First-principles data

Task: estimate the HSE06-D3(BJ)//r²SCAN+rVV10 result for the reaction O-H* + BuCHCH2 → O-(BuCHCH2·H)* (BuCHCH2 = 1-hexene) on amorphous SiO$_2$ film surface with an areal OH density of 4.1/nm² (1.45 nm² cell) (remark: r2SCAN+rVV10 missed its lab check on barriers; a higher saddle may lie on the way; an unconfirmed saddle; one patch of a glass that a learned potential made; the slab has a lower form).
Answer: activation barrier from the adsorbed state 1.65 eV and transition-state energy relative to the separated reactants 0.83 eV

Q: What does RPBE//r²SCAN+rVV10 give for the reaction CH3* + H* → CH4(g) (recombinative desorption) at two neighbouring rebonded atoms at a step's foot (Si-CH3 and Si-H) on 2×1-reconstructed Si(001) with rebonded SB steps, otherwise H-terminated (4.73 nm² cell) (remark: r2SCAN+rVV10 missed its lab check on barriers; a state with two lone dangling bonds may have a lower, spin-polarized form)?
A: The E$_a$ is 2.90 eV and the backward barrier from the adsorbed products is 1.10 eV.